First-principles data

Formula	Symmetry	Method	Result
MoCaSr2O6	Fm-3m, no. 225	DFT-r2SCAN	electrons per atom (filled shells, Mo 4d) 3.3; band centre from the valence band top (filled shells, Mo 4d) -4.22 eV; electrons per atom (filled shells, O 2p) 5.1; band centre from the valence band top (filled shells, O 2p) -1.92 eV
Zn4Ga2Al3	P3m1	DFT-r2SCAN	electrons per atom (filled shells, Al 3p) 2.4; band centre from the Fermi level (filled shells, Al 3p) -4.64 eV
CrInTe2	R-3m, no. 166	r²SCAN+rVV10	electrons per atom (filled shells, In 5s) 1.6; band centre from the Fermi level (filled shells, In 5s) -4.43 eV; electrons per atom (filled shells, In 5p) 1.4; electrons per atom (filled shells, Cr 3d) 4.8; band centre from the Fermi level (filled shells, Cr 3d) -2.51 eV; electrons per atom (filled shells, Te 5s) 1.7
C8H16Mn3N6O16	P-1, no. 2	r²SCAN+U+rVV10	electrons per atom (filled shells, N 2p) 3.4; band centre from the valence band top (filled shells, N 2p) -5.01 eV; electrons per atom (filled shells, H 1s) 0.4; band centre from the valence band top (filled shells, H 1s) -8.68 eV
Ni2Ba5	C2/c, no. 15	DFT-r2SCAN	electrons per atom (filled shells, Ba 5p) 6.0; band centre from the Fermi level (filled shells, Ba 5p) -14.29 eV; electrons per atom (filled shells, Ni 3d) 9.2; band centre from the Fermi level (filled shells, Ni 3d) -1.27 eV
SnPd2Ge	P2_1/c, no. 14	DFT-r2SCAN	electrons per atom (filled shells, Pd 4d) 9.3; band centre from the Fermi level (filled shells, Pd 4d) -3.86 eV; electrons per atom (filled shells, Sn 5s) 1.5; band centre from the Fermi level (filled shells, Sn 5s) -7.67 eV; electrons per atom (filled shells, Sn 5p) 2.5; band centre from the Fermi level (filled shells, Sn 5p) -3.70 eV
URhNaSe3	Cmcm, no. 63	DFT-r2SCAN	electrons per atom (filled shells, Rh 4d) 8.1; band centre from the Fermi level (filled shells, Rh 4d) -2.45 eV; electrons per atom (filled shells, U 6d) 2.7; electrons per atom (filled shells, U 5f) 2.9; band centre from the Fermi level (filled shells, U 5f) -0.92 eV; electrons per atom (filled shells, Se 4p) 4.4
La2B8O15	P2/c, no. 13	DFT-r2SCAN	electrons per atom (filled shells, O 2p) 4.9; band centre from the valence band top (filled shells, O 2p) -3.51 eV